Simulation summary

Q: What does transition-state theory on RPBE//r²SCAN+rVV10 give for the etch step (*Ge)(*Si)SiF2 + HF(g) → (*Si)SiF3 + *GeH (HF breaking the Si-Ge back bond; once the site has reacted with 1 F2; Ge in place of one of the site's Si neighbours) on Si(100)-(2×1), with one F on each dimer atom (1.18 nm² cell) (remark: r2SCAN+rVV10 missed its lab check on barriers)?
A: The log10 of the rate per vacant site in s⁻¹ for barrier crossing from the gas phase, 1 Torr and 25 °C is -19.8, the log10 of the rate per vacant site in s⁻¹ for barrier crossing from the gas phase, 1 Torr and 250 °C is -10.2 and the log10 of the rate per vacant site in s⁻¹ for barrier crossing from the gas phase, 1 Torr and 600 °C is -4.9.